DFT results

TASK predicts that the (110) Nb5In surface in #123 (9.6 Å thick layer) has a D(E) averaged from about 0.2 eV below to about 0.2 eV above E_F of 1.005 states/eV per atom.
r2SCAN+D3(BJ) gives BaAgF6 in #12 a D(E) averaged from about 0.2 eV below to about 0.2 eV above E_F of 0.399 states/eV per atom.
DFT-PBEsol gives the (101) NbV5W4 surface in #123 (12.0 Å thick layer) a D(E) averaged from about 0.2 eV below to about 0.2 eV above E_F of 0.953 states/eV per atom.
EV93 gives the (100) Mg2Sn5 surface in #127 (10.4 Å thick layer) (remark: doubtful) a D(E) averaged from about 0.2 eV below to about 0.2 eV above E_F of 0.458 states/eV per atom.
DFT (LDA) predicts that a freestanding sheet of HfSeTe in #6 (number of layers: 1) has a D(E) averaged from about 0.2 eV below to about 0.2 eV above E_F of 0.138 states/eV per atom.
DFT (LDA) predicts that the (100) FeIr2Ni surface in #119 (7.3 Å thick layer) has a D(E) averaged from about 0.2 eV below to about 0.2 eV above E_F of 1.307 states/eV per atom, a degree of spin polarisation around E_F of -12.92 % and a largest local spin magnetic moment μ_spin of 2.960 μB.
DFT-HSE06 predicts that the (11-20) V4AuCuC2 surface in #187 (7.2 Å thick layer) has a D(E) averaged from about 0.2 eV below to about 0.2 eV above E_F of 0.539 states/eV per atom.
DFT-HSE06 gives a freestanding sheet of ZrReSe4 in #12 (number of layers: 1) (remark: doubtful: the cells may differ in a second way, such as a distortion that only some of them made, so their differences needn't come from the stated change) a D(E) averaged from about 0.2 eV below to about 0.2 eV above E_F of 0.236 states/eV per atom.
AM05 gives a slab model of the (110) surface of YMnAu4 (film thickness ~8 Å) a D(E) averaged from about 0.2 eV below to about 0.2 eV above E_F of 0.517 states/eV per atom, a degree of spin polarisation around E_F of -20.75 % and a largest local spin magnetic moment μ_spin of 4.114 μB.
DFT-HSE06 gives the (010) surface of PdNiGe2 in P21/m (7.0 Å film) a D(E) averaged from about 0.2 eV below to about 0.2 eV above E_F of 0.298 states/eV per atom.
rev-vdW-DF2 gives the (101) L10 VRh surface (10.8 Å thick layer) (remark: doubtful: the cells may differ in a second way, such as a distortion that only some of them made, so their differences needn't come from the stated change) a D(E) averaged from about 0.2 eV below to about 0.2 eV above E_F of 0.919 states/eV per atom.
DFT-PBEsol predicts that the (010) surface of ScPtGaAl in Cmc21 (9.7 Å film) has a D(E) averaged from about 0.2 eV below to about 0.2 eV above E_F of 0.579 states/eV per atom.
DFT-PBEsol predicts that the (10-11) Nb7Rh6 surface in #166 (13.3 Å thick layer) has a D(E) averaged from about 0.2 eV below to about 0.2 eV above E_F of 1.083 states/eV per atom.
DFT-HSE06 gives the (110) surface of Pd4CuIn in C2/m (10.4 Å film) a D(E) averaged from about 0.2 eV below to about 0.2 eV above E_F of 0.291 states/eV per atom.
DFT-r2SCAN predicts that the (11-20) surface of Pt7Ni2 in P-31m (4.7 Å film) has a D(E) averaged from about 0.2 eV below to about 0.2 eV above E_F of 1.039 states/eV per atom, a degree of spin polarisation around E_F of -11.72 % and a largest local spin magnetic moment μ_spin of 1.070 μB.
DFT-HSE06 predicts that the (010) TaNbMnB4 surface in #44 (4.8 Å thick layer) has a D(E) averaged from about 0.2 eV below to about 0.2 eV above E_F of 0.241 states/eV per atom, a degree of spin polarisation around E_F of -16.06 % and a largest local spin magnetic moment μ_spin of 3.719 μB.
HSEsol gives RhPt2Zn in #139 a D(E) averaged from about 0.2 eV below to about 0.2 eV above E_F of 0.382 states/eV per atom, a degree of spin polarisation around E_F of 33.52 % and a largest local spin magnetic moment μ_spin of 1.001 μB.
DFT-r2SCAN gives the (100) SrAuZn3 surface in #107 (8.5 Å thick layer) a D(E) averaged from about 0.2 eV below to about 0.2 eV above E_F of 0.538 states/eV per atom.
DFT-HSE06 gives the (100) Au2Cu8Si surface in #12 (6.3 Å thick layer) a D(E) averaged from about 0.2 eV below to about 0.2 eV above E_F of 0.300 states/eV per atom.
DFT-r2SCAN predicts that the (110) V4MnAl surface in #123 (4.2 Å thick layer) has a D(E) averaged from about 0.2 eV below to about 0.2 eV above E_F of 1.558 states/eV per atom.
r2SCAN+rVV10 gives the (100) CoNi5 surface in #65 (10.4 Å thick layer) a D(E) averaged from about 0.2 eV below to about 0.2 eV above E_F of 0.980 states/eV per atom, a degree of spin polarisation around E_F of -76.22 % and a largest local spin magnetic moment μ_spin of 2.130 μB.
DFT (LDA) gives ScCoH3 in #63 a D(E) averaged from about 0.2 eV below to about 0.2 eV above E_F of 0.233 states/eV per atom.
DFT-PBEsol predicts that the (110) VWGe4 surface in #123 (9.3 Å thick layer) has a D(E) averaged from about 0.2 eV below to about 0.2 eV above E_F of 0.761 states/eV per atom, a degree of spin polarisation around E_F of -6.02 % and a largest local spin magnetic moment μ_spin of 1.162 μB.
HSE12s predicts that Y3Cu2Zn4 in C2/m has a D(E) averaged from about 0.2 eV below to about 0.2 eV above E_F of 0.690 states/eV per atom.
MS-B86bl predicts that the (100) surface of ZrIn3 in I4/mmm (10.6 Å film) has a D(E) averaged from about 0.2 eV below to about 0.2 eV above E_F of 0.717 states/eV per atom.
vdW-DF-C09 predicts that the (10-10) CaPd2Sn surface in #194 (11.8 Å thick layer) has a D(E) averaged from about 0.2 eV below to about 0.2 eV above E_F of 0.549 states/eV per atom.
DFT (LDA) predicts that the (11-20) Ni2AgAl3 surface in #156 (8.3 Å thick layer) has a D(E) averaged from about 0.2 eV below to about 0.2 eV above E_F of 0.652 states/eV per atom.
DFT-r2SCAN gives Sc2ZrGa2 in P4/mbm a D(E) averaged from about 0.2 eV below to about 0.2 eV above E_F of 1.142 states/eV per atom.
DFT-HSE06 predicts that the (010) ScNiGa2 surface in #63 (14.2 Å thick layer) has a D(E) averaged from about 0.2 eV below to about 0.2 eV above E_F of 0.397 states/eV per atom.
DFT-HSE06 gives the (001) RhPtPd4 surface in #12 (12.6 Å thick layer) a D(E) averaged from about 0.2 eV below to about 0.2 eV above E_F of 1.193 states/eV per atom.
r2SCAN+SOC predicts that Hf3S4Te2 in #12 has a D(E) averaged from about 0.2 eV below to about 0.2 eV above E_F of 0.101 states/eV per atom.
DFT-r2SCAN gives the (100) YSc2ZrSb2 surface in #107 (4.2 Å thick layer) a D(E) averaged from about 0.2 eV below to about 0.2 eV above E_F of 1.661 states/eV per atom.